First-principles data

crystal, space group, theory, shear modulus [GPa], Young's modulus [GPa]
hexagonal lithium borocarbide, No. 194, DFT-r2SCAN, 140, 324
AgZn2(PO4)2, P21/c, DFT-r2SCAN, 39, 102
trigonal Fe2UO6, No. 162, r2SCAN+U, 81, 214
monoclinic Cu5O4, No. 12, r2SCAN+U, 32, 89
CuFe2O2F4, P42/mnm, r2SCAN+rVV10, 50, 136
rhombohedral CaCu3GeTc3O12, No. 148, r2SCAN+U, 106, 275
Na4B2O5, C2/c, DFT-r2SCAN, 29, 74
monoclinic CoTeO4, No. 14, DFT-r2SCAN, 89, 226